DFT results

With rev-vdW-DF2//r2SCAN+rVV10, we obtain for Ti(NMe2)4 adsorbed on GaN(0001), with OH on three in four of the top Ga atoms and H2O on the rest (coverage 0.95 per nm², reacted: TiC8H25N4 (with H from the surface, on O)) (remark: not checked against measurements; the slab has an unscreened polarization field; the surface is metastable, as it has a lower form; other products may be lower) an adsorption energy with surface reaction, referenced to the gas-phase molecule (exothermic negative) of -1.03 eV.